Q: What does harmonic transition-state theory on RPBE//rev-vdW-DF2 give for NH3* + O* → NH2* + OH* on IrAl(110) (Al/Ir termination) (remark: the saddle has no imaginary mode on a rigid slab)?
A: The 200 °C forward rate constant per site at unit coverages, log10(k/s⁻¹) is 2.9, the 300 °C forward rate constant per site at unit coverages, log10(k/s⁻¹) is 4.5, the 400 °C forward rate constant per site at unit coverages, log10(k/s⁻¹) is 5.6 and the log10 kb (s⁻¹ per site, unit coverages) at 300 °C is 7.8.

Q: What does harmonic transition-state theory on optB88-vdW//rev-vdW-DF2 give for the surface dissociation step C2H4(ad) → 2 CH2(ad) on molybdenum(110) (remark: the same calculation in rev-vdW-DF2 missed its lab check on barriers)?
A: The log10 kf(200 °C) in s⁻¹ is 4.5, the log10 kf(300 °C) in s⁻¹ is 6.0, the log10 kf(400 °C) in s⁻¹ is 7.1, the log10 kb (s⁻¹ per site, unit coverages) at 300 °C is 2.5 and the base-10 logarithm of the reactive sticking coefficient at 300 °C is 0.0.

Task: estimate the harmonic transition-state theory on r²SCAN+rVV10//rev-vdW-DF2 result for CH2CHCHC(ads) → CHCHCHC(ads) + H(ads) on the Ru(10-11) surface (remark: the same calculation in rev-vdW-DF2 missed its lab check on barriers).
Answer: log10 kf(200 °C) in s⁻¹ 9.8, log10 kf(300 °C) in s⁻¹ 10.4, log10 kf(400 °C) in s⁻¹ 10.9 and log10 kb (s⁻¹ per site, unit coverages) at 300 °C 4.9

Q: What does harmonic transition-state theory on rev-vdW-DF2 give for SiH3Cl* → SiH2Cl* + H* on F-precovered, Si-terminated tetragonal MoSi2(112) (14.5 F/nm²) (surface cell area 1.24 nm²) (remark: this method missed its lab check on clean surfaces' barriers; the surface itself rearranges; the layer has a lower arrangement that the search missed; the layer rearranges into a higher form than its reference, and a lower one may exist; may include a further rebuilding of the surface)?
A: The log10 kf(200 °C) in s⁻¹ is -2.2, the log10 kf(300 °C) in s⁻¹ is 0.3 and the log10 kf(400 °C) in s⁻¹ is 2.1.

Task: estimate the harmonic transition-state theory on rev-vdW-DF2 result for the dissociation of Mo(NH)(CO)4* into Mo(CO)4* and NH* on Mo/N-terminated β-Mo2N(001) (remark: this method missed its lab check on barriers).
Answer: log10 kf(200 °C) in s⁻¹ 7.2, log10 kf(300 °C) in s⁻¹ 8.3 and log10 kf(400 °C) in s⁻¹ 9.1

Q: What does harmonic transition-state theory on r²SCAN+rVV10//rev-vdW-DF2 give for the reaction SiH2OCH(CH2N(CH3)2)(CH3)* → dmap* + SiH2* on Ni/Si-terminated NiSi(010) (axes b < a < c) (dmap: 1-dimethylamino-2-propoxide) (remark: the same calculation in rev-vdW-DF2 missed its lab check on barriers)?
A: The log10 kf(200 °C) in s⁻¹ is 12.3, the log10 kf(300 °C) in s⁻¹ is 12.4, the log10 kf(400 °C) in s⁻¹ is 12.4 and the log10 kb (s⁻¹ per site, unit coverages) at 300 °C is 4.5.

Task: estimate the harmonic transition-state theory on optB88-vdW//rev-vdW-DF2 result for the reaction hfac* + NH3* → Hhfac* + NH2* on Cu(111) (Hhfac: hexafluoroacetylacetone (enol), hfac: hexafluoroacetylacetonate) (remark: the same calculation in rev-vdW-DF2 missed its lab check on barriers; a lower minimum lies just before the saddle).
Answer: 200 °C forward rate constant per site at unit coverages, log10(k/s⁻¹) 3.7, 300 °C forward rate constant per site at unit coverages, log10(k/s⁻¹) 5.1 and 400 °C forward rate constant per site at unit coverages, log10(k/s⁻¹) 6.0

Task: estimate the harmonic transition-state theory on r²SCAN+rVV10//rev-vdW-DF2 result for the reaction Rh(C2H4)2(Cp)* + O* → Rh(cyclo[CCHCHCHCH])(C2H4)2* + OH* on Rh(211) (remark: the same calculation in rev-vdW-DF2 missed its lab check on barriers; the slab's lower magnetic state isn't used).
Answer: 200 °C forward rate constant per site at unit coverages, log10(k/s⁻¹) 0.8, 300 °C forward rate constant per site at unit coverages, log10(k/s⁻¹) 2.9, 400 °C forward rate constant per site at unit coverages, log10(k/s⁻¹) 4.4 and log10 kb (s⁻¹ per site, unit coverages) at 300 °C -12.7

Task: estimate the harmonic transition-state theory on rev-vdW-DF2 result for the reaction Ti(CH3CH(CH3)O)2(NH2)* → Ti(CH3CH(CH3)O)2(NH)* + H* on N/Ti-terminated TiN(100) (remark: this method missed its lab check on barriers).
Answer: log10 kf(200 °C) in s⁻¹ 5.2, log10 kf(300 °C) in s⁻¹ 6.6, log10 kf(400 °C) in s⁻¹ 7.6 and log10 kb (s⁻¹ per site, unit coverages) at 300 °C 9.0

Task: estimate the harmonic transition-state theory on r²SCAN+rVV10//rev-vdW-DF2 result for the surface dissociation step C2H4(ad) → 2 CH2(ad) on iridium(211) (remark: the same calculation in rev-vdW-DF2 missed its lab check on barriers).
Answer: log10 kf(200 °C) in s⁻¹ 2.5, log10 kf(300 °C) in s⁻¹ 4.4, log10 kf(400 °C) in s⁻¹ 5.7, log10 kb (s⁻¹ per site, unit coverages) at 300 °C 1.1 and base-10 logarithm of the reactive sticking coefficient at 300 °C 0.0

Task: estimate the harmonic transition-state theory on RPBE//rev-vdW-DF2 result for the reaction SiH2Cl2* → SiH2Cl* + Cl* on Si-terminated C54-TiSi2(111) precovered with 10.3 Cl per nm² (1.36 nm² cell) (remark: the surface itself rearranges; the layer rearranges into a lower form than its reference; an adsorbed state may be short-lived; the layer has a lower arrangement that the search missed; counts from the reactant's rearranged layer; may include a further rebuilding of the surface; only an estimate, as no saddle converged; the reactant is unbound in this method, so this means little).
Answer: log10 kf(200 °C) in s⁻¹ -32.8, log10 kf(300 °C) in s⁻¹ -25.2 and log10 kf(400 °C) in s⁻¹ -19.9

Task: estimate the harmonic transition-state theory on optB88-vdW//rev-vdW-DF2 result for the elementary step CH3OH* + * → CH3O* + H* on NiSi2(111) with Si termination (remark: the same calculation in rev-vdW-DF2 missed its lab check on barriers).
Answer: log10 kf(200 °C) in s⁻¹ 10.2, log10 kf(300 °C) in s⁻¹ 10.6, log10 kf(400 °C) in s⁻¹ 10.9, log10 kb (s⁻¹ per site, unit coverages) at 300 °C -0.7 and base-10 logarithm of the reactive sticking coefficient at 300 °C -1.6

Q: What does harmonic transition-state theory on optB88-vdW//rev-vdW-DF2 give for Ru(C2H4)F4(ads) → RuF4(ads) + C2H4(ads) on RuAl(100) with Al termination (remark: the same calculation in rev-vdW-DF2 missed its lab check on barriers; only an estimate, as no saddle converged)?
A: The log10 kf(200 °C) in s⁻¹ is 4.8, the log10 kf(300 °C) in s⁻¹ is 6.6, the log10 kf(400 °C) in s⁻¹ is 7.9 and the log10 kb (s⁻¹ per site, unit coverages) at 300 °C is 8.0.

Q: What does harmonic transition-state theory on RPBE//rev-vdW-DF2 give for the elementary step (CH3)3CN* + * → CH3C(CH2)(CH3)N* + H* on Al3Ta(110) with Al termination?
A: The log10 kf(200 °C) in s⁻¹ is -7.4, the log10 kf(300 °C) in s⁻¹ is -3.9, the log10 kf(400 °C) in s⁻¹ is -1.5 and the log10 kb (s⁻¹ per site, unit coverages) at 300 °C is 4.0.

Q: What does harmonic transition-state theory on RPBE//rev-vdW-DF2 give for the reaction Al(CH3)3* → Al(CH3)2* + CH3* on Al/Ni-terminated NiAl(110) precovered with 3.2 CH2CHCH2 per nm² (surface cell area 0.94 nm²) (remark: the saddle has no imaginary mode on a rigid slab; may be too fast, as any rise to the separated fragments isn't counted; the reactant is unbound in this method, so this means little)?
A: The log10 kf(200 °C) in s⁻¹ is 5.4, the log10 kf(300 °C) in s⁻¹ is 6.4 and the log10 kf(400 °C) in s⁻¹ is 7.1.

Task: estimate the harmonic transition-state theory on RPBE//rev-vdW-DF2 result for the reaction NbCl4* → NbCl3* + Cl* on Si-terminated NbSi2(10-12) (remark: the saddle is mainly another motion than the bond's breaking).
Answer: log10 kf(200 °C) in s⁻¹ 12.3, log10 kf(300 °C) in s⁻¹ 12.4 and log10 kf(400 °C) in s⁻¹ 12.5